Computed values

| Formula | Functional | Remark | Static relative permittivity εr |
|---|---|---|---|
| amorphous Zr69Si31 oxynitride with 13% N | DFT-r2SCAN | a learned potential made the glass | 16.4 |
| a-Si₀.₅₂Al₀.₃Y₀.₁₈O₁.₇₆ | DFT-r2SCAN | a learned potential made the glass | 8.11 |
| amorphous Y50Hf32Al18 oxide | DFT-r2SCAN | a learned potential made the glass | 16.9 |
| amorphous Sb38Ag6Se36Te20 | DFT-r2SCAN | a learned potential made the glass | 34.5 |
| a-B-N-H-Si (25 at.% N, 23 at.% H and 23 at.% Si, balance B, ρ = 1.845 g/cm³) | DFT-r2SCAN | a learned potential made the glass | 7.31 |
| a-Zr₀.₄₂Al₀.₂₃Hf₀.₁₈Si₀.₁₇O₁.₈₈₅ | DFT-r2SCAN | a learned potential made the glass | 15.4 |
| a-Ge₀.₁₁Sb₀.₂₅Te₀.₃₇Se₀.₂₇ | DFT-r2SCAN | a learned potential made the glass | 33.6 |
| a-La₀.₃₅Al₀.₃₄Sr₀.₃₁O₁.₃₄₅ | DFT-r2SCAN | a learned potential made the glass | 16.4 |
| amorphous Ge24Se76 | DFT-r2SCAN | a learned potential made the glass | 7.47 |
| amorphous Hf58Al42 oxide | DFT-r2SCAN | a learned potential made the glass | 16.1 |
| a-Hf₀.₆₂La₀.₃₈O₁.₈₁ | DFT-r2SCAN | a learned potential made the glass | 22.1 |
| a-In₀.₅₅Hf₀.₂₃Sn₀.₂₂O₁.₇₂₅ | DFT-r2SCAN | a learned potential made the glass | 15.7 |
| amorphous In95Ge5 oxide | DFT-r2SCAN | a learned potential made the glass | 15.6 |
| a-LaAlOxNy (La:Al = 61:39, O:N = 95:5) | DFT-r2SCAN | a learned potential made the glass | 19.4 |
| amorphous Ge59Zr22Hf19 oxide | DFT-r2SCAN | a learned potential made the glass | 12.5 |
| amorphous Al80Ge20 oxide | DFT-r2SCAN | a learned potential made the glass | 8.55 |
| a-Ti₀.₅₂Si₀.₄₈O₂ | DFT-r2SCAN | a learned potential made the glass | 10.0 |
| a-In₀.₈₈Si₀.₀₆Sn₀.₀₆O₁.₅₆ | DFT-r2SCAN | a learned potential made the glass | 14.4 |
| a-Ge₀.₃₂Te₀.₂₈Se₀.₂₂S₀.₁₈ | DFT-r2SCAN | a learned potential made the glass | 12.8 |
| a-Ge₀.₇₃Si₀.₁₉Te₀.₀₈O₂ | DFT-r2SCAN | a learned potential made the glass | 6.02 |
| a-Ta₀.₇₃Si₀.₂₇O₂.₃₆₅ | DFT-r2SCAN | a learned potential made the glass | 12.0 |
| a-Zr₀.₈₉Ti₀.₁₁O₂ | DFT-r2SCAN | a learned potential made the glass | 25.5 |
| amorphous Si73Al27 oxynitride with 64% N | DFT-r2SCAN | a learned potential made the glass | 7.98 |
| a-Si–N (53 at.% Si and 47 at.% N, ρ = 2.685 g/cm³) | DFT-r2SCAN | a learned potential made the glass | 10.4 |
| a-Zn₀.₅₅Ga₀.₃₂In₀.₁₃O₁.₂₃ | DFT-r2SCAN | a learned potential made the glass | 13.3 |
| a-La₀.₆₆Al₀.₃₄O₁.₅ | DFT-r2SCAN | a learned potential made the glass | 21.0 |
| a-Ge₀.₂₁Te₀.₂₄Se₀.₅₅ | DFT-r2SCAN | a learned potential made the glass | 12.0 |
| amorphous Si95B5 oxynitride with 59% N | DFT-r2SCAN | a learned potential made the glass | 7.00 |
| a-Si-N-H (25 at.% N and 21 at.% H, balance Si, ρ = 2.555 g/cm³) | DFT-r2SCAN | a learned potential made the glass | 12.2 |
| a-In₀.₇₂Si₀.₂₈O₁.₆₄ | DFT-r2SCAN | a learned potential made the glass | 12.9 |
| amorphous Si51Al38Y11 oxynitride with 41% N | DFT-r2SCAN | a learned potential made the glass | 9.15 |
| a-SiBYOxNy (Si:B:Y = 63:24:13, O:N = 37:63) | DFT-r2SCAN | a learned potential made the glass | 8.19 |